{"formula": "Li3Cu2", "sg": "Fmmm", "xc": "GGA-PBEsol", "density of electronic states g(E) within roughly 0.4 eV on either side of the Fermi level [states/eV per atom]": 0.360, "highest Γ-point phonon frequency of the simulation cell [1/cm]": 446.5}
{"formula": "trigonal GeZr₂S₃Se₃", "sg": "P3m1", "case": "(101̄0) plane strained biaxially by +0.75%", "xc": "HSE", "calculated energy band gap [eV]": 0.54}
{"formula": "monoclinic Bi₂Sb₂SeSTe₄", "sg": "P2/m", "xc": "HSE06+D3(BJ)", "calculated energy band gap [eV]": 0.23}
{"formula": "tetragonal VNbO₅", "sg": "P4/nmm", "xc": "HSE06+D3", "density [g/cm3]": 3.891, "⟨d_NN⟩ [Å]": 1.762, "cell parameter a [Å]": 6.717, "mean bond length between the Nb site and its 4 nearest neighbours [Å]": 1.836}
{"formula": "orthorhombic Al₃BP₃As", "sg": "Pmm2", "case": "(001) plane strained biaxially by -0.75%", "xc": "GGA-PBEsol", "remark": "without LO-TO splitting", "highest-frequency Γ mode without LO–TO splitting [1/cm]": 648}
{"formula": "tetragonal IrIn₆", "sg": "P4/mmm", "xc": "LDA", "remark": "doubtful", "density of electronic states g(E) within roughly 0.2 eV on either side of the Fermi level [states/eV per atom]": 0.489}
{"formula": "ZnMoN2", "sg": "P63/mmc", "case": "+0.5% biaxial strain in the (0001) plane", "xc": "HSE", "calculated minimum direct band gap [eV]": 2.361}
{"formula": "orthorhombic Mo₂RuCu", "sg": "Cmmm", "xc": "r²SCAN", "formation enthalpy [eV/atom]": 0.16}